First-principles data

Within r2SCAN with semicore states, the 36 Ga atoms in indium gallium oxide (amorphous, 1 In per 1 Ga) (undefected host, quenched structure no. 6) (remark: such values missed their lab check; a learned potential made the glass) is found to have a mean size of the quadrupole coupling C_Q of ⁷¹Ga (over all) of 19.1 MHz, a mean size of the quadrupole coupling C_Q of ⁷¹Ga (over the 17 bonded to 4 O) of 18.4 MHz and a mean size of the quadrupole coupling C_Q of ⁷¹Ga (over the 17 bonded to 5 O) of 19.6 MHz.

Within transition-state theory with Eckart tunneling on PBE0-D3(BJ)//ωB97X-D3(BJ), the gas-phase ligand-exchange reaction RuH(O)F₃ + BH₃ → RuH₂(O)F₂ + BH₂F (remark: not checked against measurements; a species has a lower, rearranged form; overstated, as the saddle lies below the reactants) is found to have a log10 of the rate constant in cm³ molecule⁻¹ s⁻¹ (100 °C, high-pressure limit) of -11.5, a log10 of the rate constant in cm³ molecule⁻¹ s⁻¹ (200 °C, high-pressure limit) of -11.7, a log10 of the rate constant in cm³ molecule⁻¹ s⁻¹ (300 °C, high-pressure limit) of -11.8 and a log10 of the rate constant in cm³ molecule⁻¹ s⁻¹ (400 °C, high-pressure limit) of -11.9.

Within LAK on r2SCAN geometries, an O atom (bonded to 3 In and 1 Ga; 2.65 Å from the defect) at an O vacancy holding one H (charge +1; as H on metal; the missing O was bonded to 3 In and 1 Ga; nearest metals In at 2.2 Å, In at 2.2 Å, In at 2.2 Å, Ga at 2.3 Å and Ga at 4.0 Å) in indium gallium oxide (amorphous, 2 In per 1 Ga) (remark: such values missed their lab check; a learned potential made the glass) is found to have a quadrupole coupling C_Q of ¹⁷O of 2.62 MHz.

Within r2SCAN+rVV10, ruthenium (10-10) surface, bare before adsorption, with 4.4 × 10¹⁴ I atoms/cm² adsorbed (cell area 0.92 nm²) (remark: r2SCAN+rVV10's magnetism here may be an artefact) is found to have a mean Bader charge before the modification (surface Ru bonded to 1 I of the added atoms) of -0.04 e, a mean Bader charge after the modification (surface Ru bonded to 1 I of the added atoms) of 0.02 e, a mean length of the intact back bonds to Ru before the modification (surface Ru bonded to 1 I of the added atoms) of 2.627 Å and a mean length of the intact back bonds to Ru after the modification (surface Ru bonded to 1 I of the added atoms) of 2.641 Å.

Within PBEsol on r2SCAN geometries, Ga diffusion via vacancies in TiSi₂ (Cmcm) (on the Si site, paired with a V_Si, axes a < c < b) (remark: the same calculation in r2SCAN missed its lab check) is found to have an activation energy of diffusion at a fixed vacancy concentration of 0.71 eV.

Within PBEsol on r2SCAN+rVV10 geometries, a short-circuited Mo(110)/Hf₀.₅Zr₀.₅O₂(001)/Mo(110) capacitor with a polar Pca2_1 film (8 cation planes thick, ordered alloy, bcc Mo strained to fit the film, abrupt single-domain model, polarization counted from cubic fluorite, with 1/2 O removed and 1/2 F added for each outermost cation at its top interface, at the bottom electrode) (remark: the same calculation in r2SCAN+rVV10 missed its lab check; includes any change in the interface's bonding) is found to have a change in the electron barrier on polarization switching (pointing away from the electrode minus toward it) of 0.04 eV.

The Re_Si defect in beta-SiC (charge state +1, 2 unpaired electrons, free-carrier scattering neglected, defect concentration 1 × 10²⁰ cm⁻³) was studied in PBEsol (partly with r2SCAN force constants) + T-matrix and Boltzmann transport (remark: the same calculation in r2SCAN missed its lab check on dopants that give free carriers; leaves out scattering by the defect's spin or reorientation), where its mean phonon-defect scattering rate from the mass change alone (2 THz) equals 4.0 ns⁻¹, its mean phonon-defect scattering rate from the mass change alone (3 THz) equals 58 ns⁻¹, its mean phonon-defect scattering rate from the mass change alone (4 THz) equals 740 ns⁻¹, its mean phonon-defect scattering rate from the mass change alone (6 THz) equals 110 ns⁻¹, its mean phonon-defect scattering rate from the mass change alone (8 THz) equals 65 ns⁻¹ and its mean phonon-defect scattering rate from the mass change alone (12 THz) equals 68 ns⁻¹.

The Cᵢ defect in IrO₂ (P4₂/mnm) (preferred site, C from CH₄ with H₂ evolution) was studied in r2SCAN+rVV10 on rescaled r2SCAN geometries (remark: not checked against measurements), where its solution energy (without zero-point energy) equals 5.16 eV and its solution energy (with zero-point energy from r2SCAN) equals 4.64 eV.

Rh(C₂H₄)₂(O2C5H7) adsorbed on Al-precovered Rh(211) at 5.6 Al nm⁻² (1.78 nm² cell, acac: acetylacetonate) was studied in r2SCAN+rVV10//rev-vdW-DF2 (remark: the same calculation in rev-vdW-DF2 missed its lab check on clean surfaces; it may split as it lands; the slab's lower magnetic state isn't used), where its adsorption energy (negative if bound) equals -3.13 eV.

the dissociation of SiH₃* into SiH₂* and H* on the Si-terminated HfSi(210) surface (lattice parameters b < c < a) was studied in r2SCAN+rVV10//rev-vdW-DF2 (remark: the same calculation in rev-vdW-DF2 missed its lab check), where its activation barrier from the adsorbed reactant equals 0.27 eV.

Within ωB97M-V//r2SCAN+rVV10, the reaction Zr* + 4 F* + 2 HCOOH(g) → Zr vacancy + ZrF2(HCOO)2(g) + 2 HF(g) at a top Zr atom (originally bonded to 6 F; already out on the surface, 6.4 Å from its lattice site) on F-covered monoclinic ZrO₂(-111), 18.0 F atoms/nm² (rebuilt surface, 1.33 nm² simulation cell) (remark: r2SCAN+rVV10 missed its lab check on which materials etch; the surface has many rebuilt forms, and lower ones may exist; the surface is metastable, as it has a lower form) is found to have an overall reaction energy per atom removed of 2.87 eV.

A nearest-neighbor Hᵢ–Ta_Hf pair in baddeleyite-type HfO₂ (charge -1, C1 symmetry, local vibrational mode: the 3rd highest of 3) was studied in HSE06 at r2SCAN's lattice, where its harmonic wavenumber equals 999 cm-1.

Within PBEsol on r2SCAN geometries, substitutional antimony on an ruthenium site in a-Ru₄₆W₂₈N₂₆ (arithmetic mean over sites) (remark: not checked against measurements; a learned potential made the glass; only 2 sites gave a value) is found to have a substitution energy (against bulk Sb and bulk Ru) of 0.03 eV.

Within r2SCAN on r2SCAN+rVV10 geometries, a surface Si atom (bonded to 2 Si and Ge, and to C of the adsorbate; 0.6 Å below the adsorbate-free surface's top heavy atom) beside intact adsorbed Ru(EtCp)2 on bare Si0.5Ge0.5(100), with buckled dimers (p(2×2)) (coverage 0.82 per nm²) (remark: one random arrangement of the alloy; partly dissociated, with a bond stretched by over 18%) is found to have a Bader charge of Si (ground state) of 0.54 e and a Bader charge of Si (with the core hole, counting its charge) of -0.53 e.

An O atom (neighbours Zn at 1.92 Å (which has 4 O), In at 2.12 Å (5 O), In at 2.20 Å (6 O)) in indium zinc oxide (amorphous, 5 In per 1 Zn) (no defects, quench #3, broadening = 1 eV, energy calibrated to expt. ZnO peak) was studied in LAK with a full core hole on r2SCAN geometries (remark: not checked against measurements; a learned potential made the glass), where its peak cross-section of the O K-edge absorption (1st of 2 peaks) equals 0.80 Mb and its peak cross-section of the O K-edge absorption (2nd of 2 peaks) equals 0.67 Mb.

Ta on Ga's site in wurtzite GaN (P63mc) (charge +1, spin 1/2, about Cs symmetry, nucleus: Ga with 4 N at 1.94 to 1.98 Å, 3.28 Å from the atom with the most spin, mean of 2 alike) was studied in DD-PBE0 on HSE06 geometries, where its quadrupole coupling eQVzz/h of ⁶⁹Ga equals 11.8 MHz and its net spin on the atom (in its Voronoi cell) equals 0.007 electrons.

The Pt_Ga defect in zinc blende GaSb (F-43m) was studied in DD-RSH-CAM (remark: a further charge may be stable), where its highest stable charge equals 0.00 e.

one H atom on free-standing monolayer h-BN with a four-atom hole (one N and its three neighbours) (in the landing configuration) was studied in r2SCAN+rVV10 (remark: bonds of the sheet break open), where its distance from the sheet's mid-plane equals 0.11 Å, its Bader charge of H equals 0.47 e, its magnetic moment in the PAW sphere of H equals 0.01 μB, its shortest distance from the guest H to the sheet's N equals 1.02 Å, its largest displacement of an atom of the sheet equals 0.54 Å and its net spin moment equals 1 μB.

aqueous [Ce(C2O4)(OH)(H2O)5]⁺ (square antiprismatic, singlet, ligand bound by 2 carboxyl O; ligand, in any protonation state: oxalate) was studied in B3LYP-D4/C-PCM with no outer waters, where its shortest bond length from Ce to the ligand's carboxyl O equals 2.316 Å, its longest bond length from Ce to the ligand's carboxyl O equals 2.323 Å, its bond length from Ce to hydroxide equals 2.076 Å, its shortest bond length from Ce to water equals 2.524 Å and its longest bond length from Ce to water equals 2.560 Å.

tetragonal (P42/nmc) ZrO2 with Ge on 3.12% of the cation sites and Ce on 3.12% of the cation sites (stress-free, one quasi-random Zr30GeCeO64 cell) was studied in PBEsol (remark: not checked against measurements), where its shortest edge of the pseudocubic cell equals 5.075 Å, its middle edge of the pseudocubic cell equals 5.080 Å and its longest edge of the pseudocubic cell equals 5.176 Å.

the reaction Ir(Me-amd)(CO)2* → Ir(CO)2* + Me-amd* on Ir(111) precovered with 11.2 Al per nm² (1.61 nm² cell, Me-amd: N,N'-dimethylacetamidinate) was studied in r2SCAN+rVV10//rev-vdW-DF2 (remark: the same calculation in rev-vdW-DF2 missed its lab check on clean surfaces' barriers; the surface itself rearranges; the search may have missed a lower arrangement of the layer; it binds differently on the clean surface), where its energy of the transition state less that on the clean surface, both relative to the gas equals -0.79 eV.

Within HSE06, the Agᵢ defect in FeSi-type RuSi (using elemental reference phases for the atomic chemical potentials) (remark: an unsure finite-size correction; a lower state may be missing; the guest may have taken a host atom's site; not checked against measurements) is found to have a formation energy with Fermi level at valence band top (charge +1) of 6.85 eV.

A Ti atom (bonded to 5 N at 2.06 to 2.12 Å; 2.2 Å from the defect's centre; 2.1 Å into the electrode from the electrode's outer plane) at an N vacancy (4.2 Å into the electrode from the electrode's outer plane) in a stack of MIM structure with a monoclinic HfO₂(010) dielectric and TiN(001) electrodes was studied in r²SCAN (remark: one small model of the interface; the stack has a lower, rebuilt form), where its Bader charge of Ti (ground state) equals 1.56 e.

An In atom (neighbours O at 2.12, 2.13, 2.18, 2.25, 2.35 and 2.46 Å; nearest metal Zn at 3.00 Å; 5.98 Å from the defect) at an O vacancy holding one H (charge 0; as H on metal; the missing O was bonded to 2 In and 1 Zn; nearest metals Zn at 1.9 Å, In at 2.1 Å, In at 2.9 Å, In at 3.2 Å and In at 3.4 Å) in indium zinc oxide (amorphous, 1 In per 1 Zn) was studied in LAK on r2SCAN geometries (remark: a learned potential made the glass; it may ionize in a larger cell; this form is never the stable one in HSE06), where its net s spin on the atom (in its PAW sphere) equals 0.002 electrons, its net p spin on the atom (in its PAW sphere) equals 0.000 electrons and its net d spin on the atom (in its PAW sphere) equals 0.000 electrons.